1. Ni2Si (nickel silicide) (space group Pnma), (110) surface, outer planes as cut: Si/Si/Ni/Ni at depths of 0.0/0.2/0.4/0.7 Å, axes: 5.0 × 3.7 × 7.0 Å: RPBE//rev-vdW-DF2 (remark: not checked against measurements) work function 4.74 eV [measured: Ni2Si (Pnma): work function 4.79 eV (polycrystal)]
2. C-type Dy2O3, substitutional gallium impurity at the dysprosium site, 8a site, CN = 6 (O), d_avg = 2.28 Å: r²SCAN with HSE06 band edges + a polaron self-interaction correction (remark: the host's gap may be too narrow; the carriers probably lie mostly on the host's atoms; 4f levels left out) transition level above valence band (+1/0) 0.88 eV, transition level below conduction band (+1/0) 4.57 eV
3. clean (0001) facet of Ru, reaction Ta(NtBu)(NMe2)3 → Ta(NtBu)(NMe2)2* + NMe2* (Ta(NtBu)(NMe2)3 = (tert-butylimido)tris(dimethylamido)tantalum) at a full inhibitor layer of (dimethylamino)trimethylsilane (bound by SiMe3(NMe2) → SiC5H14N* + ½ H2; 1.9 per nm²), less one molecule per cell,, at a gas pressure of 10 Pa, in a 1.57 nm² simulation cell: transition-state theory on optB88-vdW//r²SCAN+rVV10 (remark: not checked against measurements; an unconfirmed saddle; with estimated vibrations) Arrhenius activation energy of the reaction from the adsorbed state (250 °C) 0.24 eV, log10 of the rate constant of the reaction from the adsorbed state in s⁻¹ (250 °C) 10.8, log10 of the reverse rate constant in s⁻¹ (250 °C) 11.8, log10 of the forward rate per site in s⁻¹, ignoring the reverse reaction (250 °C) 4.1
4. TiN(100) (clean surface), reaction WF6 → WF5* + F* at a full inhibitor layer of acetylacetone (enol) (bound by Hacac → C5H7O2* + ½ H2; 3.4 per nm²), in-plane cell area 1.78 nm²: r²SCAN+rVV10 reacting W-F distance at the transition state 2.65 Å, reacting F-Ti distance at the transition state 1.96 Å